[r²SCAN] RbTe in P-62m, No. 189, Bi_Te defect (site 2 of 2), 1 out of 18: calculated widest DOS gap near the Fermi level EF = 0.568 eV, calculated energy gap between occupied and unoccupied states = 0.568 eV
[r²SCAN] Zn2SeTe in P1, As substituting for Se (site 1 of 2), 1 in 8: calculated widest DOS gap near the Fermi level EF = 1.558 eV, calculated energy gap between occupied and unoccupied states = 0.000 eV; vs experimental value: undoped ZnSe0.5Te0.5 (alloy, F-43m): band gap = 2.12 eV
[PBE0] Na4MoN2O2 in P-1, No. 2, F_O defect (4-fold site), 1 out of 8: calculated widest DOS gap near the Fermi level EF = 2.332 eV, calculated energy gap between occupied and unoccupied states = 2.332 eV, total spin magnetic moment of the cell = 1 μ_B
[r²SCAN0] ScBi3O6 in P21/c, No. 14, Pb_Bi defect (6-fold site), 1 out of 12: calculated widest DOS gap near the Fermi level EF = 1.836 eV, calculated energy gap between occupied and unoccupied states = 1.803 eV, total spin magnetic moment of the cell = 1 μ_B, maximum local spin moment = 0.220 μ_B